HSE06 hybrid DFT predicts that the Bi–vacancy pair (E center) (V_Si–Bi_Si) in diamond cubic elemental silicon (charge -1, spin 1, about C3v symmetry, nucleus: Si with 3 Si at 2.34 to 2.36 Å, with the most spin, mean of 3 alike) (remark: the isotropic part lacks core polarization) has a ²⁹Si isotropic hyperfine coupling constant of -168 MHz and an anisotropic ²⁹Si hyperfine constant b (A∥ = a + 2b) of -18.6 MHz. PBEsol on HSE06 geometries predicts that a pair made of interstitial F and vanadium on the Si site in 4H-carborundum (4H polytype, charge -2, spin 1, on the hexagonal site of Si, about Cs symmetry, nucleus: Si with 1 F at 1.86 Å and 4 C at 1.88 to 1.95 Å, 3.08 Å from the atom with the most spin, mean of 2 alike) (remark: the isotropic part lacks core polarization) has a ²⁹Si isotropic hyperfine coupling constant of -22.3 MHz and an anisotropic ²⁹Si hyperfine constant b (A∥ = a + 2b) of -1.14 MHz. PBEsol on HSE06 geometries gives the Na-Al pair (Na_i–Al_Si) in quartz (silicon(IV) oxide) in #154 (charge +1, spin 1/2, about C1 symmetry, nucleus: Si with 4 O at 1.59 to 1.68 Å, 1.68 Å from the atom with the most spin) (remark: HSE06, which gave the structure, may spread the hole too far; the isotropic part lacks core polarization) a ²⁹Si isotropic hyperfine coupling constant of 19.2 MHz and an anisotropic ²⁹Si hyperfine constant b (A∥ = a + 2b) of -0.47 MHz.